Simulation summary

Compound & Symmetry & Case & Theory & Remark & Result & experiment \\
\hline
Janus SnSSe & P3m1 & +0.75% biaxial strain in the (0001) plane & DFT-LDA & - & average volume per atom 23 Å³ per atom & - \\
Li4TaFe3O8 & P2 & - & r2SCAN meta-GGA & - & net magnetization 0.3 μB/atom & - \\
K2BiNbO6 & Fm-3m, No. 225 & - & HSE06@PBE & - & calculated direct gap Eg,dir 1.808 eV & - \\
aleksite (PbBi2S2Te2) & - & - & DFT-LDA & - & c44 35.70 GPa; Poisson's ratio νH in the Hill approximation 0.260 & - \\
B3Al2P5 & R3m & - & PBE+D3(BJ) & doubtful: it includes the strain energy of another functional's geometry & ΔEf -0.2 eV atom⁻¹ & - \\
cubic TiS2 & Fd-3m, No. 227 & - & HSEsol & - & calculated bandgap energy 0.2 eV & TiS2 (CdI2 type, P-3m1): band gap = 0.3 eV (single crystal) \\
Ag4Cu3Al & Pmm2 & +3% biaxial strain in the (100) plane & revPBE & - & density of states N(E) averaged over approximately EF ± 0.2 eV 0.329 states/eV per atom & - \\
WAs2 & C2/m, No. 12 & - & r2SCAN meta-GGA & - & density of states N(E) averaged over approximately EF ± 0.2 eV 0.378 states/eV per atom & - \\
alpha-Si3N4 & - & -1% strain applied along the [0001] axis & GFN1-xTB (tight binding) & - & total energy per atom referenced to zero strain 0.940 meV per atom; uniaxial stress (tension positive) -2.733 GPa & - \\
PbTaCSn & Pmm2, No. 25 & - & PW91 & - & density of states N(E) averaged over approximately EF ± 0.2 eV 0.343 states/eV per atom; average Fermi velocity 4.865 10⁵ m/s & - \\
TlHg3O2 & Pmma, No. 51 & - & PBE+D3(BJ) & - & ΔEf 0.0 eV atom⁻¹ & - \\
Ru5Co4Ni & P4/mmm, No. 123 & keeping the Fe5Co4Ni lattice & DFT (PBEsol) & - & maximum local spin moment 1.128 μB & - \\